Q: What does r²SCAN give for monoclinic B$_{2}$NAs in Pm (+3% shear deformation between [001] and [010])?
A: The mean distance to the nearest neighbour is 1.682 Å, the shortest distance from As to its first shell of neighbours is 1.928 Å and the longest distance from As to its first shell of neighbours is 2.287 Å.

Task: estimate the GGA-PBE result for rhombohedral ordered Ta$_{1.5}$Nb$_{1.5}$Pb in R32 (+2.4% equibiaxial strain in (0001), other strain components zero).
Answer: mean distance to the nearest neighbour 2.814 Å, shortest distance from Pb to its first shell of neighbours 3.046 Å and longest distance from Pb to its first shell of neighbours 3.072 Å

Q: What does GGA-PBEsol give for orthorhombic Al$_{2}$In$_{2}$AsSb$_{3}$ in Pmm2 (+1.6% equibiaxial strain in (100), other strain components zero)?
A: The mean distance to the nearest neighbour is 2.678 Å, the shortest distance from In to its first shell of neighbours is 2.705 Å and the longest distance from In to its first shell of neighbours is 2.824 Å.

Task: estimate the GGA-PBE result for rhombohedral AgFe in R-3m (+1.6% equibiaxial strain in (10-10), other strain components zero).
Answer: mean distance to the nearest neighbour 2.759 Å, shortest distance from Fe to its first shell of neighbours 2.759 Å and longest distance from Fe to its first shell of neighbours 2.846 Å

Task: estimate the r2SCAN+D3(BJ) result for hexagonal GaHgSSe in P-6m2 (with the lattice vectors of InGaSSe).
Answer: mean distance to the nearest neighbour 2.430 Å and mean distance from the Hg site to its 4 nearest neighbours 2.539 Å

Task: estimate the GGA-PBEsol result for Al3SbAs2 in P3m1 (on the lattice of Ga3SbAs2).
Answer: mean distance to the nearest neighbour 2.481 Å and mean distance from the Al site to its 4 nearest neighbours 2.522 Å

Task: estimate the GGA-PBE result for HfTiSi2O8 in Pm (-3% biaxial strain in the (001) plane, other dimensions held).
Answer: mean distance to the nearest neighbour 1.831 Å, shortest distance from Ti to its first shell of neighbours 1.894 Å and longest distance from Ti to its first shell of neighbours 1.981 Å

Task: estimate the r²SCAN result for a nanosheet of ordered In$_{0.5}$Ga$_{0.5}$Te.
Answer: mean distance to the nearest neighbour 2.693 Å, height between the outermost atoms 5.276 Å, lattice constant a 4.204 Å and mean distance from the Te site to its 3 nearest neighbours 2.769 Å

Q: What does r²SCAN give for orthorhombic NbScSi in Fmmm (+0.75% shear deformation between [001] and [010])?
A: The mean distance to the nearest neighbour is 2.683 Å, the shortest distance from Nb to its first shell of neighbours is 2.700 Å and the longest distance from Nb to its first shell of neighbours is 3.534 Å.

Task: estimate the GGA-PBE result for orthorhombic Na$_{6}$Cl$_{5}$Br in Cmmm (-1.5% equibiaxial strain in (010), other strain components zero).
Answer: mean distance to the nearest neighbour 2.817 Å, shortest distance from Na to its first shell of neighbours 2.788 Å and longest distance from Na to its first shell of neighbours 2.958 Å

Q: What does GGA-PBEsol give for orthorhombic MoTi in Cmmm (+1.12% shear deformation between [100] and [010])?
A: The mean distance to the nearest neighbour is 2.639 Å, the shortest distance from Mo to its first shell of neighbours is 2.639 Å and the longest distance from Mo to its first shell of neighbours is 3.141 Å.

Q: What does GGA-PBEsol give for monoclinic GaSc$_{2}$Y$_{3}$N$_{6}$ in Cm (with the lattice vectors of Y$_{3}$Sc$_{2}$InN$_{6}$)?
A: The mean distance to the nearest neighbour is 2.248 Å and the mean distance from the Ga site to its 6 nearest neighbours is 2.301 Å.